Within PBEsol ΔSCF on r2SCAN+rVV10 geometries, a surface Zn atom (bonded to 3 O, and to F of the adsorbate; 0.1 Å above the adsorbate-free surface's top heavy atom; Zn-O 1.96 to 2.09 Å, Zn-adsorbate F 1.90 Å) beside reacted NF3 (split into FN (on O) and 2 × F (on Zn)) on clean wz-ZnO(10-10) surface (θ = 0.75 nm⁻²) (remark: its lab check passed, but had no case like this; other products may be lower) is found to have a Zn 2p3/2 core-level shift with respect to the substrate line of 0.68 eV.